Formula; Symmetry; Case; Functional; Remark; A_iso(¹¹⁵In) [MHz]; Anisotropic ¹¹⁵In hyperfine interaction constant b (A∥ = a + 2b) [MHz]
bixbyite In2O3; Ia-3; N on O's site, charge 0, spin 1/2, about C1 symmetry, nucleus: In with 5 O at 2.17 to 2.21 Å and 1 N at 2.19 Å, 2.19 Å from the atom with the most spin; r2SCAN on HSE06 geometries; the isotropic part lacks core polarization; -169; -2.52